ordered CsRbK₀.₅Na₀.₅As (P3m1); MS1 (remark: doubtful: it includes the strain energy of another functional's geometry); energy of mixing ΔE_mix (reference states: Rb₄KNaAs₂ and Cs₄KNaAs₂, both in space group P-6m2) 5.575 meV/atom